Formula  System  Functional  Remark  ¹⁷O C_Q [MHz]  Asymmetry ηQ of the quadrupole coupling tensor
reduced-density amorphous InGaZnO4 (ρ = 4.75 g cm⁻³)  O atom (of a hydroxyl; neighbours Zn at 1.90 Å (which has 4 O), In at 2.12 Å (5 O); H at 0.992 Å; 0.99 Å from the defect) at interstitial H (charge -1; as a hydroxyl; nearest metals Zn at 2.5 Å, In at 2.7 Å, In at 2.7 Å, Ga at 2.9 Å and Ga at 3.6 Å)  HSE06 on r2SCAN geometries  such values missed their lab check; a learned potential made the glass; it may ionize in a larger cell; metals trap two of the electrons, and in HSE06 such forms are almost never as stable as charge +1  6.59  0.64